Calculated properties

one-shot HSE06 on r2SCAN+rVV10 orbitals and geometries run on free-standing (111) slab of polar orthorhombic (Pca21) HfO₂ with 5 cation layers, polar axis c, with 2 × (O replaced by 2 F) on each face per 45 Å² cell (remark: not checked against measurements) finished: bulk energy of the parent phase with respect to monoclinic P21/c bulk = 71.9 meV per cation